First-principles data

formula  functional  remark  thermochemical threshold energy at 0 K [eV]
gas-phase dissociative ionization e⁻ + AsH2(SMe) → AsH(SMe)⁺ + H + 2 e⁻  CCSD(T)//ωB97X-D3(BJ)  not checked against measurements  10.41
gas-phase dissociative ionization e⁻ + MgH(vinyl) → Mg(vinyl) + H⁺ + 2 e⁻  ωB97M-V//ωB97X-D3(BJ)  not checked against measurements  16.52